## Cl loss from BClI⁺ to give BI⁺ in the gas phase
ωB97M-V//ωB97X-D3(BJ) results
remark: not checked against measurements
ΔE of dissociation at 0 K: 6.02 eV

## gas-phase reaction Ir(OH)⁻ → Ir + OH⁻
ωB97M-V//ωB97X-D3(BJ) results
remark: not checked against measurements; a ground state's spin is unsure
ΔE of dissociation at 0 K: 2.82 eV

## gas-phase dissociation Zr(vinyl)Cl3⁺ → ZrCl3 + C2H3⁺
ωB97M-V//ωB97X-D3(BJ) results
remark: not checked against measurements
ΔE of dissociation at 0 K: 2.43 eV

## gas-phase fragmentation of GeH2(NH3)⁺ to H⁺ and neutral GeH(NH3)
ωB97M-V//ωB97X-D3(BJ) results
remark: not checked against measurements
ΔE of dissociation at 0 K: 9.11 eV

## Se(OH)2⁻(g) → Se(OH)(g) + OH⁻(g)
ωB97M-V//ωB97X-D3(BJ) results
remark: not checked against measurements
ΔE of dissociation at 0 K: 1.78 eV

## gas-phase fragmentation of GeF2Br⁺ to Br⁺ and neutral GeF2
ωB97M-V//ωB97X-D3(BJ) results
remark: not checked against measurements
ΔE of dissociation at 0 K: 3.46 eV

## gas-phase dissociation SiF(OEt)⁻ → Si(OEt) + F⁻
ωB97M-V//ωB97X-D3(BJ) results
remark: not checked against measurements; the ion is at best metastable
ΔE of dissociation at 0 K: 3.13 eV

## gas-phase dissociation W(NtBu)2⁺ → W(NtBu) + NtBu⁺ (rearranged)
ωB97M-V//ωB97X-D3(BJ) results
remark: not checked against measurements
ΔE of dissociation at 0 K: 4.49 eV

## gas-phase dissociation ZnCl(NEtMe)⁻ → ZnCl⁻ + NEtMe
ωB97M-V//ωB97X-D3(BJ) results
remark: not checked against measurements
ΔE of dissociation at 0 K: 1.22 eV

## gas-phase dissociation Hf(tBu)(OMe)3⁺ → Hf(OMe)3 + tBu⁺
ωB97M-V//ωB97X-D3(BJ) results
remark: not checked against measurements
ΔE of dissociation at 0 K: 2.56 eV

## gas-phase dissociation Mo(MeCp)(CO)2⁺ → Mo(MeCp)(CO)⁺ + CO
ωB97M-V//ωB97X-D3(BJ) results
remark: not checked against measurements; a ground state's spin is unsure
ΔE of dissociation at 0 K: 1.49 eV

## the gas-phase dissociation CHFI2⁻ → CHFI⁻ + I
ωB97M-V//ωB97X-D3(BJ) results
remark: not checked against measurements
ΔE of dissociation at 0 K: 1.66 eV